As8Bi7S24W [No. 1] was studied in r2SCAN+rVV10, where its mean atomic volume equals 23.6 Å³/atom.

Ni3Si [No. 139] was studied in r²SCAN, where its modulus of elasticity in shear equals 86 GPa and its modulus of elasticity equals 230 GPa. In the lab, Ni3Si (Pm-3m) shows a Young's modulus of 139.3 GPa.